Simulation summary

[transition-state theory with Eckart tunneling on r2SCAN-D4//ωB97X-D3(BJ)] the gas-phase protolysis GeH2Cl2 + H2 → GeH3Cl + HCl (remark: the same calculation in ωB97M-V missed its lab check on rates): log10 of the rate constant in cm³ molecule⁻¹ s⁻¹ (100 °C, high-pressure limit) = -38.5, log10 of the rate constant in cm³ molecule⁻¹ s⁻¹ (200 °C, high-pressure limit) = -32.8, log10 of the rate constant in cm³ molecule⁻¹ s⁻¹ (300 °C, high-pressure limit) = -29.1, log10 of the rate constant in cm³ molecule⁻¹ s⁻¹ (400 °C, high-pressure limit) = -26.5
[rev-vdW-DF2//r2SCAN+rVV10] H-terminated diamond(100)-(2×1), one H per dimer atom, etch step (*C)2(*CH)CH + HF(g) → (*C)(*CH)CHF + *CH (HF breaking the C-C back bond), simulation cell of 1.01 nm² (remark: r2SCAN+rVV10 missed its lab check on barriers): activation barrier (from the adsorbed state) = 4.23 eV, transition-state energy (relative to the separated reactants) = 4.13 eV, reverse barrier = 0.76 eV, overall barrier (largest rise from any state to a later one) = 4.23 eV
[r2SCAN ΔSCF on r2SCAN+rVV10 geometries] bixbyite-phase Y2O3(111) after hydroxylation, with 3.1 OH/nm² in bridging positions, surface Y atom (bonded to 5 O, and to O of the adsorbate; 1.5 Å below the adsorbate-free surface's top heavy atom) beside reacted HCOOH (split into CHO2 (on Y) and H (on O)), θ = 0.52 nm⁻² (remark: its lab check passed, but had no case like this; other products may be lower; less sure for a transition metal in a compound): core-level Y 3d5/2 binding-energy shift (relative to the substrate's own line) = 0.53 eV, initial-state part of the Y 3d5/2 shift (relative to the substrate's own line) = 0.52 eV, final-state (screening) part of the Y 3d5/2 shift (relative to the substrate's own line) = 0.01 eV
[LDA] an SnS-type monolayer of SiSe, in a form with no polar shift, on its own relaxed lattice (remark: not checked against measurements; the gap closes away from the polar form, so it's sensitive to the k-mesh; the gap closes, so it's sensitive to the k-mesh): energy relative to the polar form = 36.90 meV per 4-atom cell